Calculated properties

## MgHfTeO<sub>6</sub> in P-31c
r²SCAN + spin-orbit coupling results
valence spin splitting: 0.00 meV
valence spin splitting coefficient α: 0.00 eV Å
conduction spin splitting: 0.00 meV
conduction spin splitting coefficient α: 0.00 eV Å

## C<sub>6</sub>H<sub>2</sub>O<sub>2</sub>Cl<sub>4</sub>·3H<sub>2</sub>O in P-1
r²SCAN + spin-orbit coupling results
valence spin splitting: 0.00 meV
valence spin splitting coefficient α: 0.00 eV Å
conduction spin splitting: 0.00 meV
conduction spin splitting coefficient α: 0.00 eV Å

## KNa2IrCl6 in R3
r²SCAN + spin-orbit coupling results
valence spin splitting: 9 meV
conduction spin splitting: 6 meV

## CsRb<sub>3</sub>K<sub>2</sub>Sb<sub>2</sub> in P3m1
r²SCAN + spin-orbit coupling results
valence spin splitting: 83 meV
conduction spin splitting: 0.00 meV

## Sr2P2O7 in Pnma
r²SCAN + spin-orbit coupling results
valence spin splitting: 0.00 meV
valence spin splitting coefficient α: 0.00 eV Å
conduction spin splitting: 0.00 meV
conduction spin splitting coefficient α: 0.00 eV Å

## Ba2PdZrO6 in Fm-3m
r²SCAN + spin-orbit coupling results
valence spin splitting: 0.00 meV
valence spin splitting coefficient α: 0.00 eV Å
conduction spin splitting: 0.00 meV
conduction spin splitting coefficient α: 0.00 eV Å

## SrGaNpO<sub>6</sub> in P-31c
r²SCAN + spin-orbit coupling results
valence spin splitting: 0.00 meV
valence spin splitting coefficient α: 0.00 eV Å
conduction spin splitting: 0.00 meV
conduction spin splitting coefficient α: 0.00 eV Å

## Te<sub>2</sub>SO<sub>7</sub> in Pmn2<sub>1</sub>
r²SCAN + spin-orbit coupling results
valence spin splitting: 0.00 meV
conduction spin splitting: 1 meV

## FrNa<sub>2</sub>NbO<sub>4</sub> in I-42m
r²SCAN + spin-orbit coupling results
valence spin splitting: 0.00 meV
conduction spin splitting: 0.00 meV

## SrCa2PbSe4 in P2/m
r²SCAN + spin-orbit coupling results
valence spin splitting: 0.00 meV
valence spin splitting coefficient α: 0.00 eV Å
conduction spin splitting: 0.00 meV
conduction spin splitting coefficient α: 0.00 eV Å

## armstrongite (CaZrSi<sub>6</sub>O<sub>15</sub>·2H<sub>2</sub>O)
r²SCAN + spin-orbit coupling results
valence spin splitting: 0.00 meV
valence spin splitting coefficient α: 0.00 eV Å
conduction spin splitting: 0.00 meV
conduction spin splitting coefficient α: 0.00 eV Å

## C<sub>14</sub>H<sub>6</sub>Br<sub>2</sub>S<sub>4</sub> in P2<sub>1</sub>/c
r²SCAN + spin-orbit coupling results
valence spin splitting: 0.00 meV
valence spin splitting coefficient α: 0.00 eV Å
conduction spin splitting: 0.00 meV
conduction spin splitting coefficient α: 0.00 eV Å

## CsClF6 in R-3m
r²SCAN + spin-orbit coupling results
valence spin splitting: 0.00 meV
valence spin splitting coefficient α: 0.00 eV Å
conduction spin splitting: 0.00 meV
conduction spin splitting coefficient α: 0.00 eV Å

## RbAgCl<sub>2</sub> in Cmcm
r²SCAN + spin-orbit coupling results
valence spin splitting: 0.00 meV
valence spin splitting coefficient α: 0.00 eV Å
conduction spin splitting: 0.00 meV
conduction spin splitting coefficient α: 0.00 eV Å

## Li<sub>2</sub>SrZrO<sub>4</sub> in I-42m
r²SCAN + spin-orbit coupling results
valence spin splitting: 9 meV
conduction spin splitting: 0.00 meV

## YScBrCl<sub>2</sub> in C2/m
r²SCAN + spin-orbit coupling results
valence spin splitting: 0.00 meV
valence spin splitting coefficient α: 0.00 eV Å
conduction spin splitting: 0.00 meV
conduction spin splitting coefficient α: 0.00 eV Å

## CsTaTeO<sub>6</sub> in P312
r²SCAN + spin-orbit coupling results
valence spin splitting: 16 meV
valence spin splitting coefficient α: 0.15 eV Å
conduction spin splitting: 0.00 meV
conduction spin splitting coefficient α: 0.06 eV Å

## C<sub>16</sub>H<sub>40</sub>Br<sub>6</sub>Mg<sub>4</sub>O<sub>5</sub> in I-4
r²SCAN + spin-orbit coupling results
valence spin splitting: 0.00 meV
conduction spin splitting: 0.00 meV

## PdC<sub>10</sub>N<sub>2</sub>H<sub>8</sub>I<sub>2</sub>Cl<sub>2</sub> in P-1
r²SCAN + spin-orbit coupling results
valence spin splitting: 0.00 meV
valence spin splitting coefficient α: 0.00 eV Å
conduction spin splitting: 0.00 meV
conduction spin splitting coefficient α: 0.00 eV Å

## CsLaCdS<sub>3</sub> in Cmcm
r²SCAN + spin-orbit coupling results
valence spin splitting: 0.00 meV
valence spin splitting coefficient α: 0.00 eV Å
conduction spin splitting: 0.00 meV
conduction spin splitting coefficient α: 0.00 eV Å

## Ba<sub>3</sub>TaAs<sub>3</sub>O in Pnma
r²SCAN + spin-orbit coupling results
valence spin splitting: 0.00 meV
valence spin splitting coefficient α: 0.00 eV Å
conduction spin splitting: 0.00 meV
conduction spin splitting coefficient α: 0.00 eV Å

## Cs<sub>3</sub>AlF<sub>6</sub> in R-3
r²SCAN + spin-orbit coupling results
valence spin splitting: 0.00 meV
valence spin splitting coefficient α: 0.00 eV Å
conduction spin splitting: 0.00 meV
conduction spin splitting coefficient α: 0.00 eV Å

## C<sub>6</sub>O<sub>10</sub>N<sub>10</sub>F<sub>2</sub> in P2<sub>1</sub>/c
r²SCAN + spin-orbit coupling results
valence spin splitting: 0.00 meV
valence spin splitting coefficient α: 0.00 eV Å
conduction spin splitting: 0.00 meV
conduction spin splitting coefficient α: 0.00 eV Å

## K3TaPo4 in I-43m
r²SCAN + spin-orbit coupling results
valence spin splitting: 7 meV
conduction spin splitting: 3 meV